crystal, system, theory, remark, result
In-doped wurtzite GaN with In on 33.3% of cation sites, "0 GPa, Ga₃₂In₁₆N₄₈ quasirandom supercell, single configuration, one polar domain", HSE, not checked against measurements, "piezoelectric stress coefficient e33 0.92 C/m²; piezoelectric stress coefficient e31 -0.47 C/m²; piezoelectric stress coefficient e15 -0.33 C/m²; e31,f -0.75 C/m²"
polar o-ZrO₂ with 6.25% of the cations replaced by Ge, "Zr₃₀Ge₂O₆₄ SQS (one configuration), (001) film, in-plane strain -3% biaxial, single domain, long axis labelled 1, polarization axis labelled 3 with its sense taken from the fluorite parent", DFT-LDA, not checked against measurements, piezoelectric stress coefficient e33 -1.16 C/m²; piezoelectric stress coefficient e31 -0.76 C/m²; piezoelectric stress coefficient e32 -2.50 C/m²; piezoelectric stress coefficient e15 0.01 C/m²; piezoelectric stress coefficient e24 1.04 C/m²
Zn-Hf co-doped wurtzite GaN with 4.17% Zn and 4.17% Hf on the cation sites, "0 GPa, Ga₄₄Zn₂Hf₂N₄₈ quasirandom supercell, single configuration, one polar domain", DFT-LDA, not checked against measurements, "piezoelectric stress coefficient e33 0.91 C/m²; piezoelectric stress coefficient e31 -0.47 C/m²; piezoelectric stress coefficient e15 -0.31 C/m²; e31,f -0.73 C/m²"
polar Pca2₁ phase of Hf₀.₅Zr₀.₅O₂ with 6.25 cat.% La and compensating vacancies on 1.56% of O sites, "Hf₁₅Zr₁₅La₂O₆₃ SQS (one configuration), (001) film, in-plane strain +2% biaxial, single domain, long axis labelled 1, polarization axis labelled 3 with its sense taken from the fluorite parent", r²SCAN+rVV10, not checked against measurements, piezoelectric stress coefficient e33 -2.12 C/m²; piezoelectric stress coefficient e31 -2.98 C/m²; piezoelectric stress coefficient e32 -2.08 C/m²; piezoelectric stress coefficient e15 -0.66 C/m²; piezoelectric stress coefficient e24 0.40 C/m²
Gd-doped wurtzite AlN with Gd on 33.3% of cation sites, "(0001) layer biaxially strained by -1%, one quasi-random Al₃₂Gd₁₆N₄₈ structure, one polar domain", DFT-LDA, not checked against measurements, "piezoelectric stress coefficient e33 1.75 C/m²; piezoelectric stress coefficient e31 -0.85 C/m²; piezoelectric stress coefficient e15 -0.57 C/m²; e31,f -1.77 C/m²"
"Ba,Nb-codoped polar orthorhombic ZrO₂ (Pca2₁) with 3.12% Ba and 6.25% Nb on the cation sites", "σ = 0, Zr₂₉Nb₂BaO₆₄ SQS (one configuration), monodomain, direction 1 = longest axis, direction 3 = +P defined from the fluorite structure", HSE, not checked against measurements, piezoelectric stress coefficient e33 -1.69 C/m²; piezoelectric stress coefficient e31 -2.85 C/m²; piezoelectric stress coefficient e32 -2.04 C/m²; piezoelectric stress coefficient e15 -0.34 C/m²; piezoelectric stress coefficient e24 0.78 C/m²
polar orthorhombic (Pca21) ZrO2 with Sm on 6.25% of the cation sites and compensating vacancies on 1.56% of the O sites, "stress-free, one quasi-random Zr30Sm2O63 cell, single domain, axis 1 the long one and 3 along the polarization as counted from fluorite", r²SCAN, not checked against measurements, piezoelectric stress coefficient e33 -1.47 C/m²; piezoelectric stress coefficient e31 -1.69 C/m²; piezoelectric stress coefficient e32 -1.85 C/m²; piezoelectric stress coefficient e15 -0.27 C/m²; piezoelectric stress coefficient e24 0.70 C/m²
polar o-ZrO₂ with 3.12% of the cations replaced by Si, "σ = 0, Zr₃₁SiO₆₄ SQS (one configuration), monodomain, direction 1 = longest axis, direction 3 = +P defined from the fluorite structure", DFT-LDA, not checked against measurements, piezoelectric stress coefficient e33 -1.86 C/m²; piezoelectric stress coefficient e31 -1.49 C/m²; piezoelectric stress coefficient e32 -1.84 C/m²; piezoelectric stress coefficient e15 -0.26 C/m²; piezoelectric stress coefficient e24 0.99 C/m²
La-doped wurtzite Al₀.₈₃Sc₀.₁₇N with La on 2.08% of cation sites, "0 GPa, Al₃₉Sc₈LaN₄₈ quasirandom supercell, single configuration, one polar domain", HSE, not checked against measurements, "piezoelectric stress coefficient e33 1.96 C/m²; piezoelectric stress coefficient e31 -0.65 C/m²; piezoelectric stress coefficient e15 -0.35 C/m²; e31,f -1.53 C/m²"
wurtzite BeO with Mg on 8.33% of the cation sites, "stress-free, one quasi-random Be44Mg4O48 cell, single domain", r²SCAN+rVV10, not checked against measurements, "piezoelectric stress coefficient e33 0.72 C/m²; piezoelectric stress coefficient e31 -0.31 C/m²; piezoelectric stress coefficient e15 -0.10 C/m²; e31,f -0.49 C/m²"
"Y,F-codoped polar orthorhombic Hf₀.₅Zr₀.₅O₂ (Pca2₁) with Y on 6.25% of cation sites and F on 3.12% of anion sites", "σ = 0, Hf₁₅Zr₁₅Y₂O₆₂F₂ SQS (one configuration), monodomain, direction 1 = longest axis, direction 3 = +P defined from the fluorite structure", GGA-PBEsol, not checked against measurements, piezoelectric stress coefficient e33 -1.36 C/m²; piezoelectric stress coefficient e31 -1.46 C/m²; piezoelectric stress coefficient e32 -1.52 C/m²; piezoelectric stress coefficient e15 -0.24 C/m²; piezoelectric stress coefficient e24 0.70 C/m²
polar orthorhombic (Pca21) ZrO2 with Zn on 3.12% of the cation sites and compensating vacancies on 1.56% of the O sites, "stress-free, one quasi-random Zr31ZnO63 cell, single domain, axis 1 the long one and 3 along the polarization as counted from fluorite", GGA-PBEsol, not checked against measurements, piezoelectric stress coefficient e33 -1.42 C/m²; piezoelectric stress coefficient e31 -1.51 C/m²; piezoelectric stress coefficient e32 -1.81 C/m²; piezoelectric stress coefficient e15 -0.22 C/m²; piezoelectric stress coefficient e24 0.73 C/m²
polar orthorhombic (Pca21) ZrO2 with Ba on 6.25% of the cation sites and compensating vacancies on 3.12% of the O sites, "stress-free, one quasi-random Zr30Ba2O62 cell, single domain, axis 1 the long one and 3 along the polarization as counted from fluorite", r²SCAN, not checked against measurements, piezoelectric stress coefficient e33 -1.57 C/m²; piezoelectric stress coefficient e31 -1.89 C/m²; piezoelectric stress coefficient e32 -2.39 C/m²; piezoelectric stress coefficient e15 -0.46 C/m²; piezoelectric stress coefficient e24 0.50 C/m²
Mg-W co-doped wurtzite GaN with 37.5% Mg and 12.5% W on the cation sites, "0 GPa, Ga₂₄Mg₁₈W₆N₄₈ quasirandom supercell, single configuration, one polar domain", HSE, not checked against measurements, "piezoelectric stress coefficient e33 1.43 C/m²; piezoelectric stress coefficient e31 -0.25 C/m²; piezoelectric stress coefficient e15 -0.19 C/m²; e31,f -0.89 C/m²"
wurtzite GaN with Zn on 16.7% of the cation sites and Si on 16.7% of the cation sites, "(0001) film at 0% biaxial strain, one quasi-random Ga32Zn8Si8N48 cell, single domain", r²SCAN, not checked against measurements, "piezoelectric stress coefficient e33 0.67 C/m²; piezoelectric stress coefficient e31 -0.38 C/m²; piezoelectric stress coefficient e15 -0.27 C/m²; e31,f -0.55 C/m²"
Sc-doped wurtzite AlN with Sc on 33.3% of cation sites, "(0001) layer biaxially strained by -2%, one quasi-random Al₃₂Sc₁₆N₄₈ structure, one polar domain", r²SCAN, not checked against measurements, "piezoelectric stress coefficient e33 1.73 C/m²; piezoelectric stress coefficient e31 -0.75 C/m²; piezoelectric stress coefficient e15 -0.38 C/m²; e31,f -1.63 C/m²"
polar o-Hf₀.₂₅Zr₀.₇₅O₂ with 3.12% of the cations replaced by Ce, "σ = 0, Zr₂₄Hf₇CeO₆₄ SQS (one configuration), monodomain, direction 1 = longest axis, direction 3 = +P defined from the fluorite structure", HSE, not checked against measurements, piezoelectric stress coefficient e33 -1.43 C/m²; piezoelectric stress coefficient e31 -1.97 C/m²; piezoelectric stress coefficient e32 -1.72 C/m²; piezoelectric stress coefficient e15 -0.31 C/m²; piezoelectric stress coefficient e24 0.62 C/m²
polar orthorhombic (Pca21) HfO₂, "coherently strained (111) film, +3% biaxial, single ferroelectric domain, 1-axis long, 3-axis parallel to the fluorite-referenced polarization", DFT-LDA, not checked against measurements, piezoelectric stress coefficient e33 -1.54 C/m²; piezoelectric stress coefficient e31 -2.55 C/m²; piezoelectric stress coefficient e32 -1.72 C/m²; piezoelectric stress coefficient e15 -0.42 C/m²; piezoelectric stress coefficient e24 0.78 C/m²
Li-Ti co-doped wurtzite GaN with 12.5% Li and 25% Ti on the cation sites, "0 GPa, Ga₃₀Ti₁₂Li₆N₄₈ quasirandom supercell, single configuration, one polar domain", HSE, not checked against measurements; functionals disagree widely, piezoelectric stress coefficient e33 0.91 C/m²
Cd-doped wurtzite ZnO with Cd on 25% of cation sites, "(0001) layer biaxially strained by -1%, one quasi-random Zn₃₆Cd₁₂O₄₈ structure, one polar domain", r²SCAN, not checked against measurements, "piezoelectric stress coefficient e33 1.25 C/m²; piezoelectric stress coefficient e31 -0.72 C/m²; piezoelectric stress coefficient e15 -0.56 C/m²; e31,f -1.41 C/m²"
wurtzite AlN with Zn on 12.5% of the cation sites and Sn on 12.5% of the cation sites, "stress-free, one quasi-random Al36Zn6Sn6N48 cell, single domain", GGA-PBEsol, not checked against measurements, "piezoelectric stress coefficient e33 1.49 C/m²; piezoelectric stress coefficient e31 -0.65 C/m²; piezoelectric stress coefficient e15 -0.39 C/m²; e31,f -1.12 C/m²"
substoichiometric polar Pca2_1 HfO₂ with uncompensated oxygen vacancies occupying 3.12% of the O sublattice, "zero external stress, Hf₃₂O₆₂ periodic cell, one domain, index 1 for the long axis and 3 for the polar axis, pointing along P relative to fluorite", HSE, not checked against measurements, piezoelectric stress coefficient e33 -1.47 C/m²; piezoelectric stress coefficient e31 -1.66 C/m²; piezoelectric stress coefficient e32 -1.35 C/m²; piezoelectric stress coefficient e15 -0.25 C/m²; piezoelectric stress coefficient e24 0.56 C/m²
"Al-substituted polar orthorhombic ZrO₂ with Al on 6.25% of cation sites, having compensating vacancies on 1.56% and uncompensated vacancies on 1.56% of its O sites", "σ = 0, Zr₃₀Al₂O₆₂ SQS (one configuration), monodomain, direction 1 = longest axis, direction 3 = +P defined from the fluorite structure", GGA-PBEsol, not checked against measurements, piezoelectric stress coefficient e33 -1.44 C/m²; piezoelectric stress coefficient e31 -1.37 C/m²; piezoelectric stress coefficient e32 -1.62 C/m²; piezoelectric stress coefficient e15 -0.37 C/m²; piezoelectric stress coefficient e24 0.91 C/m²
polar orthorhombic (Pca21) Hf0.5Zr0.5O2 with Mg on 3.12% of the cation sites and compensating vacancies on 1.56% of the O sites, "(001) film at +2% biaxial strain, one quasi-random Zr16Hf15MgO63 cell, single domain, axis 1 the long one and 3 along the polarization as counted from fluorite", GGA-PBEsol, not checked against measurements, piezoelectric stress coefficient e33 -1.91 C/m²; piezoelectric stress coefficient e31 -2.69 C/m²; piezoelectric stress coefficient e32 -1.86 C/m²; piezoelectric stress coefficient e15 -0.52 C/m²; piezoelectric stress coefficient e24 0.52 C/m²
polar o-Hf₀.₅Zr₀.₅O₂ with 6.25% of the cations replaced by Ce, "Hf₁₅Zr₁₅Ce₂O₆₄ SQS (one configuration), (111) film, in-plane strain -2% biaxial, single domain, long axis labelled 1, polarization axis labelled 3 with its sense taken from the fluorite parent", DFT-LDA, not checked against measurements, piezoelectric stress coefficient e33 -2.17 C/m²; piezoelectric stress coefficient e31 -0.93 C/m²; piezoelectric stress coefficient e32 -1.65 C/m²; piezoelectric stress coefficient e15 -0.04 C/m²; piezoelectric stress coefficient e24 0.81 C/m²
Si-doped polar orthorhombic (Pca2_1) Hf₀.₅Zr₀.₅O₂ with Si on 3.12% of the cation sites and uncompensated vacancies on 3.12% of the O sites, "σ = 0, Zr₁₆Hf₁₅SiO₆₂ SQS (one configuration), monodomain, direction 1 = longest axis, direction 3 = +P defined from the fluorite structure", r²SCAN, not checked against measurements, piezoelectric stress coefficient e33 -1.14 C/m²; piezoelectric stress coefficient e31 -1.80 C/m²; piezoelectric stress coefficient e32 -1.76 C/m²; piezoelectric stress coefficient e15 -0.26 C/m²; piezoelectric stress coefficient e24 0.58 C/m²
polar o-Hf₀.₅Zr₀.₅O₂ with 12.5% of the cations replaced by Ce, "Hf₁₄Zr₁₄Ce₄O₆₄ SQS (one configuration), (001) film, in-plane strain +2% biaxial, single domain, long axis labelled 1, polarization axis labelled 3 with its sense taken from the fluorite parent", r²SCAN, not checked against measurements, piezoelectric stress coefficient e33 -2.32 C/m²; piezoelectric stress coefficient e31 -3.63 C/m²; piezoelectric stress coefficient e32 -2.12 C/m²; piezoelectric stress coefficient e15 -0.62 C/m²; piezoelectric stress coefficient e24 0.40 C/m²
polar Pca2₁ phase of ZrO₂ with 3.12 cat.% Ba and compensating vacancies on 1.56% of O sites, "Zr₃₁BaO₆₃ SQS (one configuration), (001) film, in-plane strain +1% biaxial, single domain, long axis labelled 1, polarization axis labelled 3 with its sense taken from the fluorite parent", GGA-PBEsol, not checked against measurements, piezoelectric stress coefficient e33 -1.80 C/m²; piezoelectric stress coefficient e31 -2.10 C/m²; piezoelectric stress coefficient e32 -2.06 C/m²; piezoelectric stress coefficient e15 -0.41 C/m²; piezoelectric stress coefficient e24 0.61 C/m²
wurtzite Al₀.₈₃Sc₀.₁₇N:O with 12.5% anion-site substitution and 4.17% of cation sites vacant for charge compensation, "0 GPa, Al₃₈Sc₈N₄₂O₆ quasirandom supercell, single configuration, one polar domain", DFT-LDA, not checked against measurements, "piezoelectric stress coefficient e33 2.46 C/m²; piezoelectric stress coefficient e31 -0.90 C/m²; piezoelectric stress coefficient e15 -0.30 C/m²; e31,f -2.25 C/m²"
"Al,Nb-codoped polar orthorhombic Hf₀.₅Zr₀.₅O₂ (Pca2₁) with 12.5% Al and 12.5% Nb on the cation sites", "σ = 0, Hf₁₂Zr₁₂Al₄Nb₄O₆₄ SQS (one configuration), monodomain, direction 1 = longest axis, direction 3 = +P defined from the fluorite structure", DFT-LDA, not checked against measurements; functionals disagree widely, piezoelectric stress coefficient e33 -1.58 C/m²
polar Pca2₁ phase of HfO₂ with 6.25 cat.% Er and compensating vacancies on 1.56% of O sites, "σ = 0, Hf₃₀Er₂O₆₃ SQS (one configuration), monodomain, direction 1 = longest axis, direction 3 = +P defined from the fluorite structure", HSE, not checked against measurements, piezoelectric stress coefficient e33 -1.19 C/m²; piezoelectric stress coefficient e31 -1.61 C/m²; piezoelectric stress coefficient e32 -1.33 C/m²; piezoelectric stress coefficient e15 -0.26 C/m²; piezoelectric stress coefficient e24 0.51 C/m²
wurtzite ZnO with Ga on 8.33% of the cation sites and compensating vacancies on 4.17% of the cation sites, "stress-free, one quasi-random Zn42Ga4O48 cell, single domain", r²SCAN, not checked against measurements, "piezoelectric stress coefficient e33 1.27 C/m²; piezoelectric stress coefficient e31 -0.61 C/m²; piezoelectric stress coefficient e15 -0.47 C/m²; e31,f -1.24 C/m²"